Simulation summary

crystal	space group	system	functional	remark	result
TaC	Fm3̄m, no. 225	isolated 1.93 nm thick (111) slab, 15-atomic-layer slab, Ta termination on both surfaces, 300 K, current ∥ [12̄1]	PBEsol + non-self-consistent spin-orbit coupling on rescaled r2SCAN geometries	not checked against measurements	ballistic conductance per unit width for a Fermi level shift of -0.2 eV 13.6 G₀/nm; ballistic conductance per unit width for a Fermi level shift of -0.1 eV 13.9 G₀/nm; ballistic conductance per unit width for a Fermi level shift of +0.1 eV 11.7 G₀/nm; ballistic conductance per unit width for a Fermi level shift of +0.2 eV 12.6 G₀/nm
TaN	Fm3̄m, no. 225	isolated 0.44 nm thick (100) slab, 2-atomic-layer film with current flowing along [001] at 300 K	RPBE on rescaled r2SCAN geometries	not checked against measurements	ballistic conductance per unit width for a Fermi level shift of -0.2 eV 8.01 G₀/nm; ballistic conductance per unit width for a Fermi level shift of -0.1 eV 8.37 G₀/nm; ballistic conductance per unit width for a Fermi level shift of +0.1 eV 9.11 G₀/nm; ballistic conductance per unit width for a Fermi level shift of +0.2 eV 9.25 G₀/nm
Nb	Im3̄m, no. 229	isolated 3.99 nm thick (110) slab, 17-atomic-layer film with current flowing along [11̄1̄] at 300 K	r2SCAN	not checked against measurements; a lower magnetic state may have been missed	ballistic conductance per unit width for a Fermi level shift of -0.2 eV 82.5 G₀/nm; ballistic conductance per unit width for a Fermi level shift of -0.1 eV 81.2 G₀/nm; ballistic conductance per unit width for a Fermi level shift of +0.1 eV 72.3 G₀/nm; ballistic conductance per unit width for a Fermi level shift of +0.2 eV 67.7 G₀/nm
Pd2Al3	P-3m1	free-standing 1.48 nm thick (11-20) film, 7 atomic layers, 300 K, current along [1-100]	PBEsol on rescaled r2SCAN geometries	not checked against measurements	ballistic conductance per unit width 10.5 G₀/nm; ballistic conductance per unit area 0.551 ×10¹⁵ S/m²; specific ballistic conductance (G/A) divided by its bulk value 0.967; σ/σ_bulk in the constant relaxation time approximation with τ = τ_bulk 0.629
W	Im3̄m, no. 229	isolated 1.12 nm thick (110) slab, 5 layers of atoms, upper face decorated with ordered nitrogen adatoms (7 nm⁻²), J ∥ [11̄1̄], T = 300 K	PBEsol on rescaled r2SCAN geometries	not checked against measurements	ballistic conductance per unit width for a Fermi level shift of -0.2 eV 12.2 G₀/nm; ballistic conductance per unit width for a Fermi level shift of -0.1 eV 12.6 G₀/nm; ballistic conductance per unit width for a Fermi level shift of +0.1 eV 12.1 G₀/nm; ballistic conductance per unit width for a Fermi level shift of +0.2 eV 13.1 G₀/nm
AlNb₃	Pm3̄n, no. 223	isolated 0.72 nm thick (100) slab, 5 atomic planes, top and bottom surfaces both Al/Nb-terminated, 300 K, in-plane transport along the more conductive <100> direction	r2SCAN	not checked against measurements; magnetic here, unlike the bulk, perhaps spuriously; functionals differ widely on its moments	ballistic conductance per unit width 5.71 G₀/nm; ballistic conductance per unit area 0.619 ×10¹⁵ S/m²; specific ballistic conductance (G/A) divided by its bulk value 0.642; σ/σ_bulk in the constant relaxation time approximation with τ = τ_bulk 0.817; majority-spin fraction of the ballistic conductance 43 %
HfAl₃	I4/mmm, no. 139	isolated 1.88 nm thick (101) slab, Al3Ti-type (D022), 21 atomic planes, Al termination on both sides, truncated 0.90 Å above the next Al layer, 300 K, transport direction [010]	r2SCAN	not checked against measurements; partly reconstructed from the ideal cut	ballistic conductance per unit width for a Fermi level shift of -0.2 eV 11.0 G₀/nm; ballistic conductance per unit width for a Fermi level shift of -0.1 eV 10.6 G₀/nm; ballistic conductance per unit width for a Fermi level shift of +0.1 eV 9.03 G₀/nm; ballistic conductance per unit width for a Fermi level shift of +0.2 eV 8.68 G₀/nm
NiSi	Pnma, no. 62	isolated 0.67 nm thick (010) slab, 4 layers of atoms, upper face decorated with ordered chlorine adatoms (3.5 nm⁻²), J ∥ [100], T = 300 K	RPBE on rescaled r2SCAN geometries	not checked against measurements	ballistic conductance per unit width 4.45 G₀/nm; ballistic conductance per unit area 0.508 ×10¹⁵ S/m²; specific ballistic conductance (G/A) divided by its bulk value 0.797; σ/σ_bulk in the constant relaxation time approximation with τ = τ_bulk 0.473; G_bal/G_bal,clean along the same crystal direction 0.779
Al₃Os₂	I4/mmm, no. 139	isolated 3.09 nm thick (101) slab, 51 atomic layers, symmetric Al termination, as-cut d_12 = 0.59 Å to the subsurface Al layer, T = 300 K, I ∥ [11̄1̄]	PBEsol on rescaled r2SCAN geometries	not checked against measurements; functionals differ widely on its moments	ballistic conductance per unit width 8.58 G₀/nm; ballistic conductance per unit area 0.215 ×10¹⁵ S/m²; specific ballistic conductance (G/A) divided by its bulk value 0.693; σ/σ_bulk in the constant relaxation time approximation with τ = τ_bulk 0.485
Al₃Pt₂	P3̄m1, no. 164	isolated 2.08 nm thick (0001) slab, [11̄00] transport at 300 K, 20 atomic layers, two Al-terminated surfaces with an as-cut outer Al–Pt interlayer distance of 0.97 Å	PBEsol on rescaled r2SCAN geometries	not checked against measurements	ballistic conductance per unit width 12.4 G₀/nm; ballistic conductance per unit area 0.465 ×10¹⁵ S/m²; specific ballistic conductance (G/A) divided by its bulk value 0.957; σ/σ_bulk in the constant relaxation time approximation with τ = τ_bulk 0.930
Ni	Fm-3m	free-standing 1.2 nm thick (111) film, 6 atomic layers, 300 K, current along [10-1]	PBEsol	not checked against measurements	ballistic conductance per unit width 25.3 G₀/nm; ballistic conductance per unit area 1.64 ×10¹⁵ S/m²; specific ballistic conductance (G/A) divided by its bulk value 0.859; σ/σ_bulk in the constant relaxation time approximation with τ = τ_bulk 0.837; majority-spin fraction of the ballistic conductance 32 %
Mo	Im3̄m, no. 229	isolated 1.18 nm thick (111) slab, 13 layers of atoms, upper face decorated with ordered chlorine adatoms (5.8 nm⁻²), J ∥ [12̄1], T = 300 K	r2SCAN	not checked against measurements	ballistic conductance per unit width 6.40 G₀/nm; ballistic conductance per unit area 0.419 ×10¹⁵ S/m²; specific ballistic conductance (G/A) divided by its bulk value 0.351; σ/σ_bulk in the constant relaxation time approximation with τ = τ_bulk 0.117; G_bal/G_bal,clean along the same crystal direction 0.886
Al₂Au	Fm3̄m, no. 225	isolated 0.85 nm thick (110) slab, 4-atomic-layer film with current flowing along [11̄0] at 300 K	r2SCAN	not checked against measurements	ballistic conductance per unit width for a Fermi level shift of -0.2 eV 8.68 G₀/nm; ballistic conductance per unit width for a Fermi level shift of -0.1 eV 7.28 G₀/nm; ballistic conductance per unit width for a Fermi level shift of +0.1 eV 7.69 G₀/nm; ballistic conductance per unit width for a Fermi level shift of +0.2 eV 7.53 G₀/nm
TaP	I4₁md, no. 109	isolated 1.14 nm thick (001) slab, thickness: 8 atomic layers, termination: asymmetric (Ta on top), top-side adsorbate: ordered Cl at 9 atoms/nm², temperature: 300 K, transport axis: in-plane <100> with the lower conductance	RPBE on rescaled r2SCAN geometries	not checked against measurements	ballistic conductance per unit width for a Fermi level shift of -0.2 eV 5.00 G₀/nm; ballistic conductance per unit width for a Fermi level shift of -0.1 eV 4.35 G₀/nm; ballistic conductance per unit width for a Fermi level shift of +0.1 eV 2.46 G₀/nm; ballistic conductance per unit width for a Fermi level shift of +0.2 eV 1.71 G₀/nm
Os	P6₃/mmc, no. 194	isolated 0.65 nm thick (0001) slab, 3 layers of atoms, upper face decorated with ordered nitrogen adatoms (7.7 nm⁻²), J ∥ [112̄0], T = 300 K	RPBE on rescaled r2SCAN geometries	not checked against measurements	ballistic conductance per unit width 9.42 G₀/nm; ballistic conductance per unit area 1.12 ×10¹⁵ S/m²; specific ballistic conductance (G/A) divided by its bulk value 0.956; σ/σ_bulk in the constant relaxation time approximation with τ = τ_bulk 0.549; G_bal/G_bal,clean along the same crystal direction 0.760
IrAl₃	P6₃/mmc, no. 194	isolated 0.85 nm thick (112̄0) slab, 4-atomic-layer film with current flowing along [0001] at 300 K	r2SCAN	not checked against measurements	ballistic conductance per unit width for a Fermi level shift of -0.2 eV 3.12 G₀/nm; ballistic conductance per unit width for a Fermi level shift of -0.1 eV 3.11 G₀/nm; ballistic conductance per unit width for a Fermi level shift of +0.1 eV 2.91 G₀/nm; ballistic conductance per unit width for a Fermi level shift of +0.2 eV 3.22 G₀/nm
NbAs	I41md	free-standing 2.95 nm thick (001) film, 20 atomic layers, unlike faces with the top one Nb-terminated, with 8.3 O atoms/nm² adsorbed in an ordered layer on the top face, 300 K, current along the less conductive in-plane <100> axis	PBEsol + non-self-consistent spin-orbit coupling on rescaled r2SCAN geometries	not checked against measurements	ballistic conductance per unit width 6.54 G₀/nm; ballistic conductance per unit area 0.173 ×10¹⁵ S/m²; specific ballistic conductance (G/A) divided by its bulk value 3.74; σ/σ_bulk in the constant relaxation time approximation with τ = τ_bulk 3.47
CoSi	P2₁3, no. 198	isolated 0.76 nm thick (111) slab, 12-layer film with dissimilar terminations: Co on top, cut 0.71 Å above the Si layer below it, 3 Cl/nm² ordered on the top surface, at 300 K with current in the [101̄] direction	r2SCAN	not checked against measurements; magnetic here, unlike the bulk, perhaps spuriously; functionals differ widely on its moments	ballistic conductance per unit width 1.66 G₀/nm; ballistic conductance per unit area 0.170 ×10¹⁵ S/m²; specific ballistic conductance (G/A) divided by its bulk value 2.58; σ/σ_bulk in the constant relaxation time approximation with τ = τ_bulk 3.47; majority-spin fraction of the ballistic conductance 98 %; G_bal/G_bal,clean along the same crystal direction 0.927
MoSi₂	I4/mmm, no. 139	isolated 2.94 nm thick (110) slab, 13 layers of atoms, upper face decorated with ordered nitrogen adatoms (5.6 nm⁻²), J ∥ [11̄1̄], T = 300 K	PBEsol on rescaled r2SCAN geometries	not checked against measurements	ballistic conductance per unit width 7.37 G₀/nm; ballistic conductance per unit area 0.194 ×10¹⁵ S/m²; specific ballistic conductance (G/A) divided by its bulk value 1.25; σ/σ_bulk in the constant relaxation time approximation with τ = τ_bulk 0.857; G_bal/G_bal,clean along the same crystal direction 0.815
OsSi	Pm-3m	free-standing 0.42 nm thick (111) film, 5 atomic layers, both faces Si-terminated, 300 K, current along [1-21]	RPBE on rescaled r2SCAN geometries	not checked against measurements	ballistic conductance per unit width for a Fermi level shift of -0.2 eV 3.14 G₀/nm; ballistic conductance per unit width for a Fermi level shift of -0.1 eV 3.62 G₀/nm; ballistic conductance per unit width for a Fermi level shift of +0.1 eV 4.03 G₀/nm; ballistic conductance per unit width for a Fermi level shift of +0.2 eV 3.48 G₀/nm
TiAl₃	I4/mmm, no. 139	isolated 1.13 nm thick (101) slab, Al3Ti-type (D022), 13 atomic planes, Al termination on both sides, truncated 0.87 Å above the next Al layer, 300 K, transport direction [11̄1̄]	RPBE on rescaled r2SCAN geometries	not checked against measurements	ballistic conductance per unit width for a Fermi level shift of -0.2 eV 7.20 G₀/nm; ballistic conductance per unit width for a Fermi level shift of -0.1 eV 6.63 G₀/nm; ballistic conductance per unit width for a Fermi level shift of +0.1 eV 4.35 G₀/nm; ballistic conductance per unit width for a Fermi level shift of +0.2 eV 3.96 G₀/nm
TiSi₂	Cmcm, no. 63	isolated 1.07 nm thick (001) slab, 6-atomic-layer film with current flowing along [100] at 300 K	PBEsol on rescaled r2SCAN geometries	not checked against measurements	ballistic conductance per unit width 5.69 G₀/nm; ballistic conductance per unit area 0.414 ×10¹⁵ S/m²; specific ballistic conductance (G/A) divided by its bulk value 1.09; σ/σ_bulk in the constant relaxation time approximation with τ = τ_bulk 1.04
Pt₂Si	I4/mmm, no. 139	isolated 0.41 nm thick (112) slab, 2-atomic-layer film with current flowing along [111̄] at 300 K	RPBE on rescaled r2SCAN geometries	not checked against measurements	ballistic conductance per unit width 5.77 G₀/nm; ballistic conductance per unit area 1.08 ×10¹⁵ S/m²; specific ballistic conductance (G/A) divided by its bulk value 1.38; σ/σ_bulk in the constant relaxation time approximation with τ = τ_bulk 1.01
TaAs	I4₁md, no. 109	isolated 1.17 nm thick (001) slab, thickness: 8 atomic layers, termination: asymmetric (Ta on top), top-side adsorbate: ordered N at 8.4 atoms/nm², temperature: 300 K, transport axis: in-plane <100> with the lower conductance	r2SCAN	not checked against measurements	ballistic conductance per unit width 4.97 G₀/nm; ballistic conductance per unit area 0.328 ×10¹⁵ S/m²; specific ballistic conductance (G/A) divided by its bulk value 8.04; σ/σ_bulk in the constant relaxation time approximation with τ = τ_bulk 5.58